InPS2Se2 [No. 1] | r²SCAN | incompressibility 21 GPa
Fe2Pd3Au [No. 123] | EAM (force field) | incompressibility 170 GPa
Sc2AgGa3 [No. 156] | PET-OMat-S (machine-learned potential) | incompressibility 80 GPa
Hg5STe4 [R3m] | Stillinger-Weber (force field) | incompressibility 46 GPa
Al3N2P [No. 157] | PET-OMat-S (machine-learned potential) | incompressibility 135 GPa
InGaSe2 [No. 2] | GGA-PBEsol | incompressibility 22 GPa
ZrNb3C2P2 [P3m1] | PET-MAD-S 1.6 (machine-learned potential) | incompressibility 191 GPa
V2S3Se [Pm] | rVV10 | incompressibility 41 GPa